Simulation summary

## isolated Be⁰–Bi⁰ atom pair, CM-frame energies, classical scattering off the repulsive wall of the lowest electronic state found
scalar-relativistic CCSD(T) results
remark: not checked against measurements
diffusion cross section at 100 eV: 2.82 Å²
diffusion cross section at 300 eV: 1.56 Å²
diffusion cross section at 1000 eV: 0.715 Å²

## isolated Xe⁰–Lu⁰ atom pair, CM-frame energies, classical scattering off the repulsive wall of the lowest electronic state found
scalar-relativistic MP2 results
remark: not checked against measurements; less sure, as one determinant describes the pair poorly
diffusion cross section at 100 eV: 5.98 Å²
diffusion cross section at 300 eV: 3.73 Å²

## isolated Na⁰–Pb⁰ atom pair, CM-frame energies, classical scattering off the repulsive wall of the lowest electronic state found
scalar-relativistic PBE0 results
remark: not checked against measurements
diffusion cross section at 100 eV: 3.97 Å²
diffusion cross section at 300 eV: 2.40 Å²
diffusion cross section at 1000 eV: 1.22 Å²
diffusion cross section at 3000 eV: 0.605 Å²

## isolated S⁰–W⁰ atom pair, CM-frame energies, classical scattering off the repulsive wall of the lowest electronic state found
scalar-relativistic ωB97M-V results
remark: not checked against measurements
diffusion cross section at 100 eV: 4.04 Å²
diffusion cross section at 300 eV: 2.51 Å²
diffusion cross section at 1000 eV: 1.33 Å²
diffusion cross section at 3000 eV: 0.683 Å²

## an isolated pair of neutral H and Sb atoms, lowest electronic state found, classical scattering by the repulsive part of the potential, by centre-of-mass energy
scalar-relativistic CCSD(T) results
remark: not checked against measurements
diffusion cross section at 100 eV: 1.18 Å²
diffusion cross section at 300 eV: 0.550 Å²
diffusion cross section at 1000 eV: 0.204 Å²
diffusion cross section at 3000 eV: 0.0654 Å²

## isolated F⁰–In⁰ atom pair, CM-frame energies, classical scattering off the repulsive wall of the lowest electronic state found
scalar-relativistic MP2 results
remark: not checked against measurements
diffusion cross section at 100 eV: 3.19 Å²
diffusion cross section at 300 eV: 1.88 Å²
diffusion cross section at 1000 eV: 0.934 Å²
diffusion cross section at 3000 eV: 0.433 Å²

## isolated Mg⁰–Co⁰ atom pair, CM-frame energies, classical scattering off the repulsive wall of the lowest electronic state found
scalar-relativistic ωB97M-V results
remark: not checked against measurements
diffusion cross section at 100 eV: 2.79 Å²
diffusion cross section at 300 eV: 1.63 Å²
diffusion cross section at 1000 eV: 0.764 Å²
diffusion cross section at 3000 eV: 0.351 Å²

## isolated He⁰–Hg⁰ atom pair, CM-frame energies, classical scattering off the repulsive wall of the lowest electronic state found
scalar-relativistic r2SCAN results
remark: not checked against measurements
diffusion cross section at 100 eV: 1.86 Å²
diffusion cross section at 300 eV: 0.961 Å²
diffusion cross section at 1000 eV: 0.416 Å²
diffusion cross section at 3000 eV: 0.166 Å²